Simulation summary

formula; space group; functional; result
Rb3Sb7; R3m; HSE06 hybrid DFT; theoretical direct gap E_g^dir 1.13 eV
SnPbCs2; No. 15; HSE06 hybrid DFT; theoretical direct gap E_g^dir 1.38 eV
Lu3BO6; P-62m; PBE0; "theoretical direct gap E_g^dir 5.76 eV; crystal density 8.47 g/cm3; decomposition energy (negative if stable) 60 meV per atom"
Bi2ScLi3; No. 224; HSE06 hybrid DFT; theoretical direct gap E_g^dir 1.38 eV
NOCl2; P21; PBE+D3; theoretical direct gap E_g^dir 1.50 eV
NaSi2O5H; No. 7; r2SCAN meta-GGA; theoretical direct gap E_g^dir 5.66 eV
ZnCrO4 (zinc chromate); No. 82; r²SCAN+U; theoretical direct gap E_g^dir 2.87 eV
CrBrF2; No. 141; r²SCAN+U; theoretical direct gap E_g^dir 2.37 eV